Simulation summary

* Sn₇Ti₃O₂₀ (Cmmm), (100)-oriented surface: DFT (r2SCAN) surface energy per unit area 1.11 J m-2
* scheelite-type sodium cerium molybdate (I4̄), (100)-oriented surface: DFT (r2SCAN) surface energy per unit area 0.86 J m-2
* HgMoO4 (C2/c), (111) surface: DFT (r2SCAN) surface energy per unit area 0.31 J m-2
* Sr8Cr7WO32 (P1), (-111) surface, no spin: DFT (r2SCAN) surface energy per unit area 0.38 J m-2